PBEsol+DMFT predicts that V$_5$S$_4$ (I4/m) has a long-time d-shell moment in the paramagnet (maximum over sites) of 0.256 Bohr magnetons, a largest instantaneous d-electron local moment of 1.858 Bohr magnetons and a quasi-particle mass in units of the bare band mass of 1.311.

PBEsol+DMFT predicts that AlCo$_2$Ga (Fm$\bar{3}$m) has a long-time d-shell moment in the paramagnet (maximum over sites) of 0.171 Bohr magnetons, a largest instantaneous d-electron local moment of 1.343 Bohr magnetons and a quasi-particle mass in units of the bare band mass of 1.442.

PBEsol+DMFT predicts that BaRh2As (R-3m) has a long-time d-shell moment in the paramagnet (maximum over sites) of 0.037 Bohr magnetons, a largest instantaneous d-electron local moment of 1.108 Bohr magnetons and a quasi-particle mass in units of the bare band mass of 1.093.

PBEsol+DMFT gives MnFe$_7$N$_2$ (I4/mmm) (remark: not the ground state) a long-time d-shell moment in the paramagnet (maximum over sites) of 2.879 Bohr magnetons and a largest instantaneous d-electron local moment of 3.246 Bohr magnetons.

PBEsol+DMFT predicts that ZnRuGa (Pmmm) has a long-time d-shell moment in the paramagnet (maximum over sites) of 0.138 Bohr magnetons, a largest instantaneous d-electron local moment of 1.403 Bohr magnetons and a quasi-particle mass in units of the bare band mass of 1.185.

PBEsol+DMFT gives Cr3Si-type Nb$_3$Sb a long-time d-shell moment in the paramagnet (maximum over sites) of 0.050 Bohr magnetons, a largest instantaneous d-electron local moment of 1.737 Bohr magnetons and a quasi-particle mass in units of the bare band mass of 1.111.

PBEsol+DMFT predicts that MnAu$_2$ (I4/mmm) has a long-time d-shell moment in the paramagnet (maximum over sites) of 3.902 Bohr magnetons and a largest instantaneous d-electron local moment of 3.989 Bohr magnetons.

PBEsol+DMFT predicts that Ca2RuPtO6 (C2/m) has a long-time d-shell moment in the paramagnet (maximum over sites) of 1.675 Bohr magnetons and a largest instantaneous d-electron local moment of 2.050 Bohr magnetons.

PBEsol+DMFT gives CrIrTe (Cmcm) (+1.2% shear strain between [010] and [001]) a long-time d-shell moment in the paramagnet (maximum over sites) of 0.228 Bohr magnetons, a largest instantaneous d-electron local moment of 2.005 Bohr magnetons and a quasi-particle mass in units of the bare band mass of 1.244.

PBEsol+DMFT gives ZrV$_2$N$_3$ (R32) a long-time d-shell moment in the paramagnet (maximum over sites) of 0.746 Bohr magnetons, a largest instantaneous d-electron local moment of 1.806 Bohr magnetons and a quasi-particle mass in units of the bare band mass of 1.538.

PBEsol+DMFT predicts that TiVS2Te2 (P-6m2) (on the lattice of TiMoS2Te2) has a long-time d-shell moment in the paramagnet (maximum over sites) of 0.747 Bohr magnetons, a largest instantaneous d-electron local moment of 2.003 Bohr magnetons and a quasi-particle mass in units of the bare band mass of 1.567.

PBEsol+DMFT gives Ti$_6$CN$_5$ (P$\bar{3}$1m) a long-time d-shell moment in the paramagnet (maximum over sites) of 0.066 Bohr magnetons, a largest instantaneous d-electron local moment of 1.449 Bohr magnetons and a quasi-particle mass in units of the bare band mass of 1.137.